DFT results

[HISS] Ga6Te5Se, point defect Hg_Ga (site 2 of 6) in a sheet, site fraction 1/18 (remark: doubtful): conduction band minimum below the vacuum level = 4.96 eV
[PBEsol] GaAlNAs [Cm], point defect V_Al[0] (next to 3 N), pure-element reservoirs, 36-atom supercell: ΔEf = 4.01 eV
[MACE-MPA-0 (machine-learned potential)] Cu3Au-type Ni3Sn, point defect Ga_Ni, site fraction 1/24: energy of substitution = 0.14 eV
[MACE-MPA-0 (machine-learned potential)] MgCdCu3Si [P63mc]: S-wave velocity of the polycrystalline material = 2.682 km/s, Debye temperature ΘD from the average sound velocity = 363.4 K
[PBEsol] WTiSn2S8 [C2/m], neutral S vacancy (next to 2 Sn and 1 Ti), 24-atom cell: electronic density of states near the Fermi level (within about 0.4 eV) = 0.332 states/eV per atom
[rev-vdW-DF2] HfZrTa2Si2 (1 0 0) [I4mm], 5.7-Å-thick slab (remark: doubtful: it includes the strain energy of another functional's geometry): E_surf = 2.66 J/m^2
[BLYP+U] AlN [F-43m], Ni substituting for Al, 1 in 27: total spin moment per cell = 3.002 μ_B, largest local spin magnetic moment μ_spin = 1.877 μ_B
[PBEsol] Cd2ZnS3 (10-10) [P63mc], 3.5-Å-thick slab: E_surf = 0.32 J/m^2
[r²SCAN+rVV10] Ru3CoAl4 (1 0 0) [I4/mmm], 6.2-Å-thick slab: magnetic moment per atom = 0.20 μ_B/atom
[r2SCAN] Pb7S2Se2Te3 [C2/m], point defect Se_S[0], pure-element reservoirs, 42-atom supercell: ΔEf = -0.02 eV
[PBEsol] Au3Ag5 [I-4m2]: bulk modulus B0 = 139 GPa
[HSE06] IrCo3Ni2 (11-20) [P3m1], 3.8-Å-thick slab (remark: doubtful: it includes the strain energy of another functional's geometry): E_surf = 1.95 J/m^2
[r2SCAN] Sr5Pt2Sn [Fmmm], Ni substituting for Pt, 1 in 8: energy of substitution = 2.26 eV
[LDA] Cr3Ge [Pm-3n], point defect Mn_Ge, site fraction 1/8 (remark: doubtful): energy of substitution = 1.09 eV
[r2SCAN] Y2MnGa3 (10-10) [P63/mmc], 4.8-Å-thick slab: E_surf = 1.09 J/m^2
[PBEsol] Ti4MnIr [P4/mmm], point defect Co_Ir, site fraction 1/4: electronic density of states near the Fermi level (within about 0.4 eV) = 1.253 states/eV per atom, total spin moment per cell = 0.001 μ_B, largest local spin magnetic moment μ_spin = 0.000 μ_B